## NbS (P3m1), boron replacing sulfur (B_S), site fraction 1/18
HSE06 results
substitution energy: 0.15 eV

## (110)-oriented CaO₅TeZn surface (C2/c), 10.1 Å thin film
r²SCAN results
theoretical smallest direct gap: 2.815 eV